Calculated properties

We ran PET-MAD-S 1.6+D3(BJ) (machine-learned potential) on AlGa₄AsPSb₃ (P1, No. 1) (P1 site ordering, fraction of unlike pairs = 60%) and found that its relative energy taking the P1 atomic ordering with 80% unlike-species pairs as zero is 1.151 meV/atom.